formula & symmetry & case & functional & result \\
\hline
Pd3SeS5 & R3 & +2% biaxial strain in the (0001) plane & DFT-LDA & calculated electronic band gap 0.00 eV \\
Hf$_{2}$Sn$_{2}$S$_{7}$Se & P3m1, no. 156 & - & r2SCAN+rVV10 & calculated electronic band gap 1.04 eV \\
MgYPd & Pnma, no. 62 & - & DFT (r2SCAN) & N(E) within ~0.4 eV of E$_{F}$ 0.583 states/eV per atom; total energy with respect to the P$\bar{6}$2m structure 1.28 meV per atom \\
Mg5SSeTe3 & R3m, #160 & - & MACE-MPA-0 (machine-learned potential) & stiffness matrix element C44 11.55 GPa; Poisson's ratio (Voigt–Reuss–Hill average) 0.350; speed of sound (longitudinal, polycrystalline) 4.338 km s⁻¹; transverse elastic wave velocity in the polycrystal 2.086 km s⁻¹; θ$_{D}$ from the mean sound velocity 223.3 K \\